DFT results

Sr2In (#63) by r²SCAN => DOS at the Fermi level 0.54 per eV per atom